Within PBE, SnGeSi6 (Cm, No. 8) (Cm ordered phase, 50% dissimilar pairs) is found to have a cell volume per atom of 22.6 Å3/atom.